Computed values

Formula & Symmetry & Method & Energy of formation [eV/atom] \\
\hline
La$_{2}$Co$_{2}$PbGe$_{3}$Si$_{2}$ & C2, #5 & HSE06 & -0.42 \\